Simulation summary

Mn2CoInN [P4/mmm] was studied in DFT-r2SCAN, where its modulus of elasticity in shear equals 69.4 GPa, its Young's modulus equals 176 GPa, its ν equals 0.27, its ρ equals 7.72 g/cc, its bulk modulus under hydrostatic loading equals 125 GPa and its Ranganathan–Ostoja-Starzewski anisotropy index equals 0.02. Ta$_{2}$NiTe$_{6}$ [C2/m, no. 12] was studied in r2SCAN+rVV10, where its stiffness coefficient c$_{11}$ equals 37.5 GPa, its stiffness coefficient c$_{12}$ equals 12.7 GPa, its stiffness coefficient c$_{13}$ equals 16.4 GPa, its stiffness coefficient c$_{22}$ equals 98.6 GPa, its stiffness coefficient c$_{23}$ equals 18.1 GPa and its stiffness coefficient c$_{33}$ equals 96.9 GPa. SrY$_{7}$ [Fm$\bar{3}$m, no. 225] was studied in DFT-r2SCAN (remark: metallic, and in good metals electrons carry most of the heat), where its bulk-to-shear modulus ratio equals 1.55, its longitudinal acoustic velocity equals 3.92 km/s, its sound velocity v$_{T}$ (shear mode) equals 2.31 km/s, its average sound velocity equals 2.56 km/s, its T$_{D}$ equals 231 K and its minimum lattice contribution to the thermal conductivity equals 0.44 W/m·K. Within r2SCAN+rVV10, C$_{2}$H$_{3}$CuN$_{4}$S [P2$_{1}$/c, no. 14] is found to have an electron m* (∥ b) of 2.9 m₀, an electron m* at 12° relative to the a axis of 3.1 m₀ and a m$_{e}$* (12° from c*) of 23 m₀. MgZn2-type YTc$_{2}$ was studied in DFT-r2SCAN, where its bare plasma frequency ω$_{pl}$ equals 3.87 eV, its Fermi velocity v$_{F}$ (rms) equals 2.91 ×10⁵ m/s, its ρ$_{0λ}$ product equals 11.6 ×10⁻¹⁶ Ω m², its plasma frequency along the direction where it is lowest equals 3.52 eV, its maximum Drude plasma frequency equals 4.04 eV and its resistivity scaling figure of merit ρλ for the best axis equals 11.0 ×10⁻¹⁶ Ω m². Zr$_{6}$NiSi$_{2}$ [P$\bar{6}$2m, no. 189] was studied in DFT-r2SCAN, where its stiffness coefficient c$_{11}$ equals 215 GPa, its stiffness coefficient c$_{12}$ equals 79.5 GPa, its stiffness coefficient c$_{13}$ equals 94.9 GPa, its stiffness coefficient c$_{33}$ equals 174 GPa and its stiffness coefficient c$_{44}$ equals 69.1 GPa. La$_{2}$MnCrO$_{6}$ [P$\bar{1}$, no. 2] was studied in DFT-HSE06, where its size of the largest magnetic moment inside any manganese atomic sphere equals 3.28 Bohr magnetons and its size of the largest magnetic moment inside any chromium atomic sphere equals 2.43 Bohr magnetons. Within DFT-r2SCAN, MgIn$_{9}$Bi$_{2}$ [P4/mmm, no. 123] is found to have a n(Bi 6p) per atom summed over filled states of 3.0 and a band center ε_6p − E$_{F}$ of occupied Bi states of -2.80 eV. Within DFT-r2SCAN, RhCuGa$_{4}$ [I4$_{1}$/amd, no. 141] is found to have an interband imaginary permittivity ε″ at 3 eV of 13 and an interband imaginary permittivity ε″ at 5 eV of 4.7. HfZr$_{2}$Pd$_{2}$ [P4/mbm, no. 127] was studied in DFT-r2SCAN (remark: elastically unstable), where its ρ equals 9.71 g/cc. Sr2YbTaO6 [P21/c] was studied in DFT-r2SCAN, where its EFG V$_{zz}$ (Sr) equals -4.57 ×10²¹ V/m², its electric field gradient asymmetry η at the strontium nucleus equals 0.33, its abs(C$_{Q}$) for Sr equals 33.7 MHz, its highest NQR transition frequency for Sr equals 5.57 MHz, its EFG V$_{zz}$ (Ta) equals 2.83 ×10²¹ V/m² and its electric field gradient asymmetry η at the tantalum nucleus equals 0.69. V$_{2}$RuGa [Immm, no. 71] was studied in DFT-r2SCAN, where its net magnetization equals 0.00 Bohr magnetons per atom. RbLi₂SbS₄ [I4̄2m] was studied in r2SCAN+rVV10, where its occupied S 3p band center relative to the valence band maximum equals -1.36 eV. NbRuAs [P$\bar{6}$2m, no. 189] was studied in DFT-r2SCAN, where its avg. Bader charge (Nb) equals 1.24 e, its avg. Bader charge (Ru) equals -0.46 e and its avg. Bader charge (As) equals -0.78 e. Pb12Ta9O20F29 [I4/m] was studied in DFT-r2SCAN, where its average electron effective mass equals 2.60 m₀. Within r2SCAN+U, TiV15O24 [P1] is found to have a compression modulus of 218 GPa.